Computed values

We ran DFT (r2SCAN) on an O atom (bonded to 2 In and 2 Ga; 3.66 Å from the defect) at an O vacancy holding one H (charge +1; as H on metal; the missing O was bonded to 3 In and 1 Ga; nearest metals In at 1.9 Å, In at 2.1 Å, Ga at 2.4 Å, In at 2.4 Å and Ga at 3.3 Å) in InGaZnO4 in the amorphous state (remark: not checked against measurements; a learned potential made the glass; includes a lasting rearrangement of the glass; without the cell's charged background, about 0.2 eV higher per unit of positive charge; with the core hole its sign may differ) and found that its ΔEB(O 1s, initial state) with respect to the pristine-film O average is 0.06 eV and its O 1s binding energy shift in the initial-state approximation, relative to the same atom without the defect is -0.13 eV.